Simulation summary

Formula, Space group, Case, Theory, Result
F1 Ga1 H1, F-43m, pressure: 12 GPa, DFT (LDA), density of states N(E) averaged over approximately E_F ± 0.2 eV 0.509 states/eV per atom; average band velocity magnitude at E_F 3.264 10⁵ m/s
molybdenum monocarbide, P6_3mc, -, DFT-PBE, density of states N(E) averaged over approximately E_F ± 0.2 eV 0.427 states/eV per atom